Relaxed structures from a DFT study of Si on C's site at the Si core of the Frank partial of vacancy type in SiC (P63mc)

They can include metastable forms and reference structures, such as a clean host or a free molecule. Learned potentials proposed many of the starting structures, and made any amorphous part.

The defect in the perfect supercell (C383Si385, charge -2), relaxed in r2SCAN:
768
Lattice="15.992 -20.1532 0 15.992 20.1532 0 0 0 12.3107" pbc="T T T"
Si 15.994 -18.286 0
Si 18.016 -17.548 0
C 17.815 -15.676 0.004
Si 15.99 -15.127 0.003
C 10.655 -13.221 0.001
C 15.992 -13.228 0.001
C 21.326 -13.223 0.001
Si 14.213 -12.588 0
Si 19.551 -12.585 0
C 10.66 -8.184 0
C 15.992 -8.183 -0.001
C 21.324 -8.186 0
Si 7.108 -7.559 0
Si 12.437 -7.554 0
Si 17.769 -7.554 0
Si 23.1 -7.557 0
C 7.108 -5.665 0.004
C 12.436 -5.66 0.004
C 17.767 -5.66 0.004
C 23.097 -5.663 0.004
Si 5.332 -5.044 0.003
Si 10.66 -5.038 0.003
Si 15.99 -5.037 0.003
Si 21.321 -5.038 0.003
Si 26.65 -5.043 0.003
C 5.335 -3.155 0.001
C 21.321 -3.15 0.001
C 26.65 -3.155 0.001
C 10.663 -3.15 0.001
C 15.992 -3.149 0.001
Si 3.557 -2.531 0
Si 8.887 -2.52 0
Si 14.216 -2.519 0
Si 19.545 -2.519 0
Si 24.874 -2.52 0
C 5.349 1.89 0
C 10.667 1.887 0
C 15.992 1.887 0
C 21.317 1.887 0
C 26.642 1.89 0
Si 7.123 2.519 0
Si 12.442 2.518 0
Si 17.767 2.518 0
Si 23.092 2.519 0
Si 28.416 2.53 0
C 7.114 4.414 0.004
C 12.439 4.412 0.004
C 17.766 4.412 0.004
C 23.093 4.413 0.004
C 28.427 4.427 0.004
Si 5.338 5.041 0.003
Si 10.663 5.037 0.003
Si 15.99 5.036 0.003
Si 21.318 5.037 0.003
Si 26.646 5.042 0.004
C 10.662 6.925 0.001
C 15.991 6.923 0.001
C 21.32 6.925 0.001
Si 8.886 7.557 0
Si 14.215 7.554 0
Si 19.544 7.554 0
Si 24.872 7.559 0
C 10.66 11.961 -0.001
C 15.992 11.956 -0.001
C 21.325 11.959 -0.001
Si 12.437 12.588 0
Si 17.769 12.586 0
C 12.434 14.481 0.004
C 17.769 14.478 0.004
Si 15.99 15.098 0.003
C 15.991 16.989 0.001
Si 14.185 17.583 0
C 13.315 -13.204 1.542
C 18.665 -13.205 1.547
Si 11.541 -12.584 1.539
Si 16.882 -12.588 1.54
C 11.547 -10.692 1.535
C 16.883 -10.694 1.535
C 22.214 -10.699 1.536
Si 7.996 -10.077 1.536
Si 13.327 -10.072 1.536
Si 18.661 -10.072 1.537
C 7.996 -8.189 1.539
C 13.326 -8.184 1.538
C 18.658 -8.184 1.539
C 23.988 -8.189 1.538
Si 9.772 -7.556 1.54
Si 15.103 -7.554 1.539
Si 20.435 -7.555 1.539
Si 25.764 -7.56 1.539
C 9.772 -5.662 1.543
C 15.101 -5.66 1.543
C 20.432 -5.661 1.543
C 25.762 -5.666 1.543
Si 7.995 -5.04 1.542
Si 13.325 -5.037 1.542
Si 18.655 -5.037 1.542
Si 23.985 -5.039 1.542
C 2.679 -3.175 1.542
C 7.998 -3.151 1.54
C 23.985 -3.151 1.54
C 29.309 -3.174 1.549
C 13.327 -3.149 1.54
C 18.656 -3.149 1.54
Si 6.222 -2.522 1.539
Si 11.551 -2.519 1.539
Si 16.88 -2.519 1.539
Si 22.209 -2.52 1.539
Si 27.536 -2.526 1.541
C 6.227 -0.626 1.536
C 11.554 -0.625 1.535
C 16.882 -0.625 1.535
C 22.209 -0.625 1.535
C 27.534 -0.629 1.539
Si 2.678 -0.009 1.539
Si 8.003 -0.001 1.536
Si 13.33 -0.001 1.536
Si 18.657 -0.001 1.536
Si 23.984 -0.001 1.536
Si 29.311 -0.008 1.54
C 8.007 1.888 1.54
C 13.329 1.887 1.538
C 18.655 1.887 1.538
C 23.978 1.888 1.538
Si 9.781 2.519 1.54
Si 15.104 2.518 1.539
Si 20.43 2.518 1.539
Si 25.752 2.519 1.541
C 4.455 4.418 1.548
C 9.776 4.413 1.543
C 15.102 4.412 1.543
C 20.43 4.412 1.542
C 25.757 4.415 1.543
Si 8 5.038 1.543
Si 13.326 5.036 1.542
Si 18.654 5.036 1.542
Si 23.981 5.038 1.542
C 7.998 6.927 1.54
C 13.327 6.924 1.54
C 18.656 6.924 1.54
C 23.984 6.927 1.54
Si 6.222 7.56 1.54
Si 11.551 7.555 1.539
Si 16.88 7.553 1.539
Si 22.209 7.556 1.539
C 11.552 9.449 1.535
C 16.882 9.447 1.535
C 22.212 9.45 1.536
Si 7.999 10.076 1.536
Si 13.328 10.071 1.536
Si 18.659 10.071 1.536
C 13.326 11.958 1.539
C 18.659 11.958 1.539
Si 15.103 12.585 1.539
Si 20.437 12.588 1.539
C 15.1 14.478 1.544
C 20.438 14.48 1.543
Si 13.32 15.097 1.547
Si 18.663 15.096 1.543
C 15.076 -15.675 1.582
Si 13.304 -15.084 1.552
Si 18.676 -15.085 1.553
C 0.916 -0.697 1.575
C 2.739 1.888 1.578
C 29.244 1.889 1.576
Si 4.492 2.519 1.565
Si 16.896 17.582 1.564
Si 14.978 -17.547 1.745
C 15.994 -18.265 3.147
Si 17.775 -17.624 3.083
C 17.766 -15.726 3.079
Si 15.99 -15.083 3.099
C 10.655 -13.222 3.079
C 15.995 -13.203 3.087
C 21.327 -13.222 3.081
Si 14.213 -12.584 3.08
Si 19.552 -12.583 3.084
C 8.884 -10.699 3.075
C 14.216 -10.692 3.075
C 19.551 -10.692 3.077
Si 10.661 -10.073 3.075
Si 15.994 -10.071 3.075
Si 21.327 -10.073 3.076
C 10.661 -8.185 3.078
C 15.992 -8.183 3.077
C 21.324 -8.185 3.077
Si 7.108 -7.559 3.078
Si 12.437 -7.554 3.078
Si 17.769 -7.553 3.078
Si 23.1 -7.557 3.078
C 7.108 -5.665 3.082
C 12.437 -5.661 3.082
C 17.767 -5.66 3.081
C 23.097 -5.663 3.082
Si 5.331 -5.043 3.081
Si 10.66 -5.038 3.081
Si 15.99 -5.036 3.081
Si 21.32 -5.038 3.081
Si 26.649 -5.043 3.082
C 5.335 -3.155 3.08
C 26.648 -3.154 3.081
C 10.663 -3.15 3.079
C 15.992 -3.149 3.078
C 21.321 -3.15 3.078
Si 3.56 -2.526 3.08
Si 8.887 -2.52 3.078
Si 14.216 -2.519 3.078
Si 19.544 -2.519 3.078
Si 24.872 -2.521 3.079
C 3.566 -0.63 3.078
C 8.891 -0.626 3.075
C 14.218 -0.625 3.074
C 19.545 -0.625 3.074
C 24.87 -0.628 3.076
C 30.208 -0.631 3.074
Si 5.343 -0.003 3.079
Si 10.667 -0.001 3.075
Si 15.993 -0.001 3.074
Si 21.32 -0.001 3.075
Si 26.644 -0.002 3.078
C 5.365 1.886 3.095
C 10.668 1.887 3.078
C 15.992 1.887 3.077
C 21.316 1.887 3.077
C 26.617 1.886 3.092
Si 7.129 2.519 3.086
Si 12.442 2.518 3.078
Si 17.767 2.518 3.078
Si 23.091 2.519 3.078
Si 28.379 2.52 3.101
C 7.115 4.415 3.084
C 12.439 4.412 3.082
C 17.766 4.412 3.081
C 23.093 4.413 3.081
C 28.413 4.419 3.088
Si 5.339 5.043 3.086
Si 10.663 5.037 3.081
Si 15.99 5.036 3.081
Si 21.317 5.037 3.081
Si 26.64 5.043 3.084
C 10.663 6.925 3.079
C 15.991 6.923 3.078
C 21.32 6.925 3.079
Si 8.887 7.557 3.078
Si 14.215 7.554 3.078
Si 19.544 7.554 3.078
Si 24.872 7.56 3.079
C 14.217 9.447 3.074
C 19.547 9.448 3.074
C 8.887 9.451 3.074
Si 10.663 10.073 3.075
Si 15.994 10.07 3.075
Si 21.324 10.073 3.075
C 10.66 11.961 3.078
C 15.992 11.957 3.078
C 21.324 11.96 3.078
Si 12.436 12.588 3.08
Si 17.769 12.587 3.079
C 12.432 14.48 3.086
C 17.767 14.48 3.082
Si 15.987 15.096 3.086
C 15.987 16.977 3.089
Si 14.214 17.623 3.078
Si 15.994 20.145 3.08
C 15.098 -15.733 4.628
Si 13.319 -15.111 4.623
Si 18.659 -15.11 4.621
C 13.324 -13.221 4.618
C 18.66 -13.22 4.619
Si 11.547 -12.592 4.617
Si 16.885 -12.581 4.621
C 11.551 -10.698 4.613
C 16.886 -10.69 4.615
C 22.215 -10.699 4.614
Si 7.996 -10.077 4.614
Si 13.327 -10.072 4.614
Si 18.662 -10.069 4.615
C 7.996 -8.189 4.617
C 13.326 -8.184 4.616
C 18.658 -8.182 4.617
C 23.988 -8.189 4.616
Si 9.772 -7.556 4.617
Si 15.103 -7.553 4.617
Si 20.435 -7.554 4.617
Si 25.764 -7.56 4.617
C 9.772 -5.662 4.621
C 15.101 -5.66 4.62
C 20.432 -5.661 4.62
C 25.76 -5.665 4.621
Si 7.996 -5.04 4.62
Si 13.325 -5.037 4.62
Si 18.655 -5.037 4.62
Si 23.984 -5.04 4.62
C 2.667 -3.156 4.618
C 7.999 -3.152 4.618
C 23.984 -3.151 4.618
C 29.316 -3.155 4.618
C 13.328 -3.149 4.617
C 18.656 -3.149 4.617
Si 6.223 -2.522 4.618
Si 11.552 -2.519 4.617
Si 16.88 -2.519 4.616
Si 22.208 -2.52 4.617
Si 27.539 -2.522 4.617
C 0.893 -0.632 4.616
C 6.229 -0.629 4.616
C 11.555 -0.625 4.613
C 16.881 -0.625 4.613
C 22.207 -0.626 4.614
C 27.539 -0.626 4.613
Si 2.67 -0.002 4.613
Si 8.005 -0.002 4.615
Si 13.331 -0.001 4.613
Si 18.657 -0.001 4.613
Si 23.982 -0.001 4.615
Si 29.317 -0.001 4.614
C 2.673 1.889 4.618
C 8.012 1.887 4.621
C 13.331 1.887 4.616
C 18.654 1.887 4.616
C 23.97 1.888 4.62
C 29.308 1.891 4.621
Si 4.452 2.519 4.62
Si 9.783 2.518 4.619
Si 15.105 2.518 4.616
Si 20.428 2.518 4.616
Si 25.741 2.52 4.624
C 4.444 4.415 4.621
C 9.777 4.413 4.621
C 15.103 4.412 4.62
C 20.428 4.412 4.62
C 25.752 4.415 4.623
Si 8.001 5.039 4.622
Si 13.327 5.036 4.62
Si 18.653 5.036 4.62
Si 23.978 5.039 4.621
C 8 6.927 4.618
C 13.327 6.924 4.617
C 18.655 6.924 4.617
C 23.983 6.927 4.618
Si 6.224 7.56 4.618
Si 11.551 7.555 4.617
Si 16.88 7.554 4.617
Si 22.208 7.557 4.617
C 11.552 9.449 4.613
C 16.882 9.447 4.613
C 22.212 9.45 4.613
Si 7.999 10.077 4.614
Si 13.328 10.071 4.614
Si 18.659 10.072 4.614
C 13.326 11.957 4.617
C 18.658 11.959 4.617
Si 15.102 12.586 4.618
Si 20.434 12.592 4.617
C 15.098 14.478 4.624
C 20.433 14.486 4.62
Si 13.322 15.108 4.621
Si 18.656 15.108 4.62
Si 16.881 17.625 4.619
Si 15.102 -17.632 4.651
C 15.996 -18.269 6.155
Si 17.773 -17.634 6.156
C 17.767 -15.736 6.159
Si 15.991 -15.105 6.159
C 10.658 -13.224 6.156
C 15.994 -13.217 6.156
C 21.326 -13.224 6.156
Si 14.215 -12.59 6.155
Si 19.55 -12.591 6.155
C 8.885 -10.7 6.152
C 14.218 -10.695 6.152
C 19.55 -10.696 6.152
Si 10.662 -10.075 6.152
Si 15.994 -10.068 6.152
Si 21.327 -10.074 6.152
C 10.661 -8.187 6.155
C 15.992 -8.182 6.155
C 21.323 -8.186 6.155
Si 7.107 -7.558 6.155
Si 12.438 -7.554 6.156
Si 17.769 -7.552 6.156
Si 23.099 -7.557 6.155
C 7.106 -5.664 6.159
C 12.437 -5.661 6.159
C 17.766 -5.659 6.159
C 23.096 -5.663 6.159
Si 5.33 -5.042 6.159
Si 10.661 -5.038 6.159
Si 15.99 -5.036 6.159
Si 21.32 -5.038 6.159
Si 26.649 -5.041 6.159
C 5.332 -3.153 6.156
C 10.664 -3.15 6.156
C 21.32 -3.15 6.156
C 26.65 -3.152 6.156
C 15.992 -3.149 6.156
Si 3.556 -2.522 6.155
Si 8.888 -2.521 6.155
Si 14.216 -2.519 6.155
Si 19.544 -2.519 6.155
Si 24.873 -2.52 6.155
C 3.56 -0.627 6.152
C 8.893 -0.627 6.152
C 14.218 -0.625 6.152
C 19.544 -0.625 6.152
C 24.873 -0.626 6.152
C 30.208 -0.627 6.152
Si 0.003 -0.004 6.152
Si 5.338 -0.003 6.152
Si 10.668 -0.001 6.152
Si 15.993 -0.001 6.152
Si 21.318 -0.001 6.152
Si 26.649 0 6.152
C 5.341 1.887 6.155
C 10.672 1.887 6.155
C 15.992 1.887 6.155
C 21.312 1.887 6.155
C 26.639 1.889 6.155
Si 7.117 2.518 6.156
Si 12.444 2.518 6.156
Si 17.767 2.518 6.156
Si 23.084 2.519 6.156
Si 28.416 2.521 6.155
C 7.11 4.414 6.159
C 12.44 4.412 6.159
C 17.766 4.412 6.159
C 23.089 4.414 6.159
C 28.42 4.416 6.159
Si 5.333 5.04 6.159
Si 10.665 5.037 6.159
Si 15.99 5.036 6.159
Si 21.315 5.037 6.159
Si 26.643 5.041 6.159
C 10.664 6.925 6.156
C 15.992 6.923 6.156
C 21.319 6.925 6.156
Si 8.888 7.558 6.155
Si 14.216 7.554 6.155
Si 19.544 7.555 6.155
Si 24.873 7.559 6.155
C 14.217 9.447 6.152
C 19.547 9.448 6.152
C 8.888 9.452 6.152
Si 10.664 10.074 6.152
Si 15.994 10.07 6.152
Si 21.323 10.074 6.152
C 10.661 11.962 6.155
C 15.993 11.957 6.155
C 21.323 11.962 6.155
Si 12.437 12.591 6.155
Si 17.768 12.59 6.155
C 12.433 14.485 6.159
C 17.766 14.484 6.159
Si 15.988 15.106 6.159
C 15.99 16.995 6.156
Si 14.214 17.63 6.155
Si 15.102 -17.633 7.661
C 15.098 -15.733 7.691
Si 13.319 -15.111 7.695
Si 18.659 -15.11 7.697
C 13.324 -13.222 7.695
C 18.66 -13.22 7.694
Si 11.547 -12.592 7.694
Si 16.885 -12.581 7.691
C 11.551 -10.698 7.691
C 16.885 -10.69 7.689
C 22.215 -10.699 7.69
Si 7.996 -10.077 7.691
Si 13.327 -10.072 7.691
Si 18.662 -10.069 7.69
C 7.996 -8.189 7.693
C 13.326 -8.184 7.693
C 18.658 -8.182 7.693
C 23.988 -8.189 7.694
Si 9.772 -7.556 7.694
Si 15.103 -7.553 7.695
Si 20.435 -7.554 7.694
Si 25.764 -7.56 7.694
C 9.772 -5.662 7.698
C 15.101 -5.66 7.698
C 20.432 -5.661 7.698
C 25.76 -5.665 7.697
Si 7.996 -5.04 7.697
Si 13.325 -5.037 7.697
Si 18.655 -5.037 7.698
Si 23.984 -5.04 7.697
C 2.667 -3.156 7.694
C 7.999 -3.152 7.695
C 23.984 -3.151 7.694
C 29.316 -3.155 7.694
C 13.328 -3.149 7.695
C 18.656 -3.149 7.695
Si 6.223 -2.522 7.693
Si 11.552 -2.519 7.694
Si 16.88 -2.519 7.694
Si 22.208 -2.52 7.694
Si 27.539 -2.522 7.694
C 0.893 -0.632 7.688
C 6.229 -0.628 7.688
C 11.555 -0.625 7.691
C 16.881 -0.625 7.691
C 22.207 -0.626 7.69
C 27.539 -0.626 7.69
Si 2.671 -0.002 7.691
Si 8.005 -0.002 7.689
Si 13.331 -0.001 7.691
Si 18.657 -0.001 7.691
Si 23.982 -0.001 7.69
Si 29.316 -0.001 7.69
C 2.674 1.889 7.692
C 8.012 1.887 7.689
C 13.33 1.887 7.694
C 18.654 1.887 7.694
C 23.971 1.887 7.69
C 29.308 1.891 7.688
Si 4.452 2.519 7.692
Si 9.784 2.519 7.692
Si 15.105 2.518 7.695
Si 20.428 2.518 7.695
Si 25.741 2.52 7.688
C 4.444 4.415 7.698
C 9.777 4.413 7.697
C 15.103 4.412 7.698
C 20.429 4.412 7.698
C 25.752 4.415 7.696
Si 8.001 5.039 7.696
Si 13.327 5.036 7.697
Si 18.653 5.036 7.698
Si 23.978 5.039 7.697
C 8 6.927 7.694
C 13.327 6.924 7.695
C 18.655 6.924 7.695
C 23.983 6.927 7.694
Si 6.224 7.56 7.693
Si 11.551 7.555 7.694
Si 16.88 7.554 7.694
Si 22.208 7.557 7.694
C 11.552 9.449 7.691
C 16.883 9.447 7.691
C 22.212 9.45 7.69
Si 7.999 10.076 7.691
Si 13.328 10.07 7.691
Si 18.659 10.071 7.691
C 13.326 11.957 7.693
C 18.658 11.959 7.693
Si 15.102 12.586 7.693
Si 20.434 12.592 7.694
C 15.098 14.478 7.695
C 20.433 14.486 7.698
Si 13.322 15.108 7.696
Si 18.656 15.108 7.697
Si 16.881 17.625 7.692
C 15.994 -18.266 9.164
Si 17.775 -17.624 9.229
C 17.766 -15.727 9.24
Si 15.99 -15.083 9.219
C 10.655 -13.222 9.233
C 15.995 -13.204 9.226
C 21.327 -13.222 9.232
Si 14.213 -12.584 9.231
Si 19.552 -12.583 9.228
C 8.884 -10.7 9.229
C 14.216 -10.692 9.229
C 19.551 -10.692 9.227
Si 10.66 -10.073 9.229
Si 15.995 -10.071 9.23
Si 21.327 -10.073 9.229
C 10.661 -8.185 9.232
C 15.992 -8.183 9.233
C 21.324 -8.185 9.232
Si 7.108 -7.559 9.233
Si 12.437 -7.554 9.233
Si 17.769 -7.553 9.233
Si 23.1 -7.557 9.233
C 7.108 -5.665 9.236
C 12.437 -5.661 9.237
C 17.767 -5.66 9.237
C 23.097 -5.663 9.237
Si 5.331 -5.043 9.236
Si 10.66 -5.038 9.236
Si 15.99 -5.036 9.236
Si 21.32 -5.038 9.236
Si 26.649 -5.043 9.235
C 5.335 -3.155 9.233
C 26.648 -3.154 9.232
C 10.663 -3.15 9.234
C 15.992 -3.149 9.234
C 21.321 -3.15 9.234
Si 3.56 -2.526 9.231
Si 8.887 -2.52 9.233
Si 14.216 -2.519 9.233
Si 19.544 -2.519 9.233
Si 24.872 -2.521 9.232
C 3.566 -0.63 9.226
C 8.891 -0.626 9.229
C 14.218 -0.625 9.23
C 19.545 -0.625 9.23
C 24.87 -0.628 9.228
C 30.208 -0.631 9.229
Si 5.343 -0.003 9.226
Si 10.667 -0.001 9.23
Si 15.993 -0.001 9.23
Si 21.32 -0.001 9.23
Si 26.644 -0.002 9.227
C 5.365 1.886 9.215
C 10.668 1.887 9.232
C 15.992 1.887 9.233
C 21.316 1.887 9.233
C 26.618 1.886 9.219
Si 7.129 2.519 9.225
Si 12.442 2.518 9.233
Si 17.767 2.518 9.234
Si 23.091 2.519 9.233
Si 28.38 2.52 9.211
C 7.115 4.415 9.234
C 12.439 4.412 9.237
C 17.766 4.412 9.237
C 23.093 4.413 9.237
C 28.413 4.419 9.231
Si 5.339 5.043 9.232
Si 10.663 5.037 9.236
Si 15.99 5.036 9.236
Si 21.317 5.037 9.236
Si 26.64 5.043 9.233
C 10.663 6.925 9.234
C 15.991 6.923 9.234
C 21.32 6.925 9.233
Si 8.887 7.557 9.233
Si 14.215 7.554 9.233
Si 19.544 7.555 9.233
Si 24.872 7.56 9.232
C 14.217 9.447 9.229
C 19.547 9.448 9.229
C 8.887 9.451 9.229
Si 10.663 10.073 9.23
Si 15.994 10.07 9.23
Si 21.324 10.073 9.229
C 10.66 11.961 9.232
C 15.992 11.957 9.232
C 21.324 11.961 9.232
Si 12.436 12.588 9.231
Si 17.769 12.587 9.232
C 12.432 14.479 9.233
C 17.767 14.48 9.236
Si 15.987 15.096 9.231
C 15.986 16.977 9.223
Si 14.214 17.622 9.232
Si 15.993 20.145 9.225
Si 14.979 -17.547 10.567
C 15.076 -15.675 10.737
C 0.916 -0.697 10.729
C 2.739 1.888 10.731
C 29.245 1.889 10.734
Si 4.492 2.519 10.746
Si 16.896 17.582 10.747
Si 13.304 -15.084 10.766
Si 18.676 -15.085 10.765
C 13.315 -13.204 10.771
C 18.665 -13.205 10.765
Si 11.541 -12.584 10.772
Si 16.882 -12.588 10.772
C 11.547 -10.692 10.768
C 16.883 -10.694 10.769
C 22.214 -10.699 10.768
Si 7.996 -10.077 10.768
Si 13.327 -10.072 10.769
Si 18.661 -10.072 10.768
C 7.996 -8.189 10.771
C 13.326 -8.184 10.771
C 18.658 -8.184 10.771
C 23.988 -8.189 10.771
Si 9.772 -7.556 10.772
Si 15.103 -7.553 10.772
Si 20.435 -7.555 10.772
Si 25.764 -7.56 10.772
C 9.772 -5.662 10.775
C 15.101 -5.66 10.776
C 20.432 -5.661 10.776
C 25.762 -5.666 10.775
Si 7.996 -5.04 10.775
Si 13.325 -5.037 10.775
Si 18.655 -5.037 10.775
Si 23.985 -5.039 10.775
C 2.679 -3.175 10.771
C 7.998 -3.151 10.773
C 23.985 -3.151 10.773
C 29.309 -3.175 10.762
C 13.327 -3.149 10.773
C 18.656 -3.149 10.773
Si 6.222 -2.522 10.771
Si 11.551 -2.519 10.772
Si 16.88 -2.519 10.772
Si 22.209 -2.52 10.772
Si 27.536 -2.526 10.769
C 6.227 -0.626 10.768
C 11.554 -0.625 10.768
C 16.881 -0.625 10.768
C 22.209 -0.626 10.768
C 27.534 -0.629 10.765
Si 2.678 -0.009 10.765
Si 8.003 -0.001 10.768
Si 13.33 -0.001 10.769
Si 18.657 -0.001 10.769
Si 23.984 -0.001 10.769
Si 29.311 -0.008 10.764
C 8.007 1.888 10.77
C 13.329 1.887 10.771
C 18.655 1.887 10.772
C 23.978 1.887 10.771
Si 9.781 2.519 10.772
Si 15.104 2.518 10.772
Si 20.43 2.518 10.772
Si 25.752 2.519 10.771
C 4.455 4.418 10.77
C 9.776 4.413 10.775
C 15.102 4.412 10.776
C 20.429 4.412 10.776
C 25.757 4.415 10.775
Si 8 5.038 10.774
Si 13.326 5.036 10.775
Si 18.654 5.036 10.775
Si 23.981 5.039 10.775
C 7.998 6.927 10.772
C 13.327 6.924 10.773
C 18.656 6.924 10.773
C 23.984 6.927 10.772
Si 6.222 7.56 10.771
Si 11.551 7.555 10.772
Si 16.88 7.553 10.772
Si 22.209 7.556 10.772
C 11.552 9.449 10.768
C 16.882 9.447 10.768
C 22.212 9.45 10.768
Si 7.999 10.076 10.769
Si 13.328 10.071 10.768
Si 18.659 10.071 10.768
C 13.326 11.958 10.771
C 18.659 11.958 10.771
Si 15.103 12.585 10.772
Si 20.437 12.588 10.772
C 15.1 14.478 10.774
C 20.438 14.48 10.776
Si 13.32 15.097 10.77
Si 18.662 15.096 10.774
C 8.884 -10.699 12.307
C 14.217 -10.694 12.307
C 19.55 -10.693 12.307
Si 10.659 -10.071 12.308
Si 15.994 -10.07 12.308
Si 21.326 -10.073 12.308
C 30.161 -0.696 12.307
C 3.561 -0.631 12.307
C 8.89 -0.625 12.307
C 14.218 -0.625 12.307
C 19.545 -0.625 12.307
C 24.874 -0.626 12.307
Si 5.34 -0.001 12.308
Si 10.666 -0.001 12.308
Si 15.993 -0.001 12.308
Si 21.321 -0.001 12.308
Si 26.65 -0.001 12.308
C 14.217 9.447 12.307
C 19.547 9.448 12.307
C 8.887 9.451 12.307
Si 10.663 10.073 12.308
Si 15.993 10.069 12.308
Si 21.324 10.072 12.308
Si 15.994 19.871 12.307
